Calculated properties

When BaScGaTe4 (P-42m) is calculated with LDA (remark: doubtful: it includes the strain energy of another functional's geometry), the formation energy is -0.96 eV per atom. When Co3Ga2Al (P4/mmm, #123) is calculated with PET-OMat-S (machine-learned potential), the formation energy is -0.38 eV per atom. We ran MACE-MPA-0+D3(BJ) (machine-learned potential) on ScAs3Se4Te2 (Cm) and found that its formation energy is -0.44 eV per atom. When PdNiSn (P4/nmm, #129) is calculated with AM05, the formation energy is -0.37 eV per atom. When Sc2Pd2AgAu (Amm2, #38) is calculated with r2SCAN, the formation energy is -0.75 eV per atom. When ZnSiSe3 (R-3, #148) is calculated with r2SCAN, the formation energy is -0.44 eV per atom. We ran r2SCAN on LaSeS (Cm, #8) and found that its formation energy is -2.04 eV per atom. When Hf2Mo (I4/mmm, #139) is calculated with OFR2, the formation energy is -0.01 eV per atom. We ran r2SCAN on Zr6CO2 (P-31m) and found that its formation energy is -1.54 eV per atom. When Cs3SO4H (P-43m, #215) is calculated with MACE-MPA-0 (machine-learned potential), the formation energy is -1.59 eV per atom. We ran LDA on KNaMg2Bi2 (P4mm) and found that its formation energy is -0.49 eV per atom. When Hf2Zr2O (P4/mmm, #123) is calculated with BEEF-vdW, the formation energy is -1.07 eV per atom.